First-principles data

Co2MoSi4W2 [P3m1, No. 156] by DFT (PBEsol) → bulk modulus K 201 GPa
TiAg6Al5 [Cmmm], +1% biaxial strain in the (001) plane by PBEsol+DMFT → largest long-lived d-shell local moment in the paramagnetic state 0.533 μ_B, largest unscreened (instantaneous) d-shell local moment 1.753 μ_B, quasiparticle mass enhancement 1/Z 1.258
AlBN2 [P-4m2, No. 115] by PET-OMat-S (machine-learned potential) → volume 8.1 Å3/atom
zinc-blende TeZn, +2.4% shear strain between [110] and [001] by PBEsol+D3(BJ) → electron band mass 0.09 m_0; vs expt.: unstrained TeZn (F-43m): electron mass = 0.12 m_e (weighted average over directions)